Computed values

Nb7Pt6 (R-3m) was studied in r²SCAN, where its density of states within about 0.4 eV of the Fermi energy equals 0.789 states/eV per atom.

AlSb (F-43m) was studied in PBEsol0, where its calculated energy gap equals 2.3 eV. Measurements on AlSb (F-43m) find a band gap of 1.58 eV (indirect).

MoPb₂ (P6₂22) was studied in PET-MAD-S 1.6 (machine-learned potential), where its single-crystal elastic constant C44 equals 48.82 GPa, its isotropic Poisson ratio (VRH) equals 0.283, its polycrystalline longitudinal sound velocity equals 3.533 km/s, its transverse acoustic velocity vT in polycrystalline form equals 1.942 km/s and its Debye temperature from elastic constants equals 229.6 K.

Hg₄SeTe₃ (R3m) (+1% [0001] uniaxial strain) was studied in AM05, where its mean atomic volume equals 34 A^3/atom.

WMoN₂ (P3̄m1) (sheared by +2.25% between the [11̄00] and [0001] axes) was studied in PBEsol, where its density of states within about 0.2 eV of the Fermi energy equals 0.432 states/eV per atom, its mean carrier speed at the Fermi energy equals 7.425 10⁵ m/s, its E_strained − E_unstrained equals 4.670 meV/atom and its shear stress equals 6.740 GPa.

Within PBEsol, CaF2-type cobalt disilicide (-2.25% isotropic strain within the (111) plane) is found to have a frequency of the lowest Γ-point optical mode (negative values denote imaginary frequencies) of 345.3 cm^-1.

W₃MoO₁₂ (I4mm) (+1.6% [001] uniaxial strain) was studied in PET-OMat-S (machine-learned potential), where its mean atomic volume equals 14 A^3/atom.

Ni₈CO (P4/mmm) (+3% [001] uniaxial strain) was studied in PBEsol, where its lattice parameter a equals 3.673 angstrom, its unit cell dimension c equals 7.604 angstrom, its crystallographic density Dx equals 8.053 g/cm^3, its mean nearest-neighbour distance equals 1.985 angstrom, its smallest first-neighbour distance of carbon equals 1.821 angstrom and its longest center-to-vertex distance in the C coordination polyhedron equals 1.837 angstrom.